DFT results

Crystal	Space group	Functional	Result
SrRh	Pnma	DFT-r2SCAN	magnetization M 0.00 μ_B/atom
Ni5Zn2B2	No. 64	DFT-r2SCAN	DOS at the Fermi level 0.37 per eV per atom
Cu5ZnGaAl2	No. 36	DFT-r2SCAN	size of the Ga NMR quadrupolar coupling C_Q 32.5 MHz; highest pure quadrupole resonance frequency of gallium 16.3 MHz
ZrNb2Ru	Immm	DFT-r2SCAN	interband ε_2 at 3 eV 23; interband ε_2 at 5 eV 15
BiScF6	R-3	DFT-r2SCAN	shortest Sc–F bond length 2.02 angstrom; shortest Bi–F bond length 2.27 angstrom
Ca2Pt3ZnSi4	No. 115	DFT-r2SCAN	calcium 3d density of states at the Fermi energy per eV per calcium atom 0.32; platinum 5d density of states at the Fermi energy per eV per platinum atom 0.24; zinc 3d density of states at the Fermi energy per eV per zinc atom 0.018; silicon 3p density of states at the Fermi energy per eV per silicon atom 0.40
KNa2MnBr6	No. 1	r²SCAN+U+rVV10	hole mass m_h at 18 degrees from [1−11] 6.3 mₑ; hole mass m_h at 14 degrees from [1−1−1] 21 mₑ; hole mass m_h at 20 degrees from [11−1] 30 mₑ
SrCdIn2Cl6	P4mm	DFT-HSE06	theoretical min. direct gap 4.55 eV; theoretical band gap in the presence of spin-orbit coupling 4.10 eV
Cu2Ag3	No. 12	DFT-r2SCAN	ħω_p 8.09 eV; v_F,rms 11.6 ×10⁵ m/s; bulk resistivity × electron mean free path 9.08 ×10⁻¹⁶ Ω m²; smallest intraband plasma frequency 7.81 eV; largest principal plasma frequency 8.38 eV; figure of merit ρλ along the optimal transport axis 8.59 ×10⁻¹⁶ Ω m²
Cs2NaZrCl6	No. 225	r²SCAN+rVV10	electron density-of-states effective mass 2.6 mₑ; N_C (300 K) 1e+20 per cm³; energy distance to the next-lowest conduction band with the same spin orientation 0.00 eV; energy offset to the CBM of the other spin channel 0.38 eV; valence-band hole effective mass 8.2 mₑ; m*_DOS,h 9.0 mₑ
Zr11Co4Zn9	No. 65	DFT-r2SCAN	average Bader volume of Zr 15.9 Å^3; average Bader volume of Co 17.2 Å^3; average Bader volume of Zn 19.2 Å^3
Cs3KPb2F9	No. 164	DFT-r2SCAN	ΔE_f -2.71 eV/atom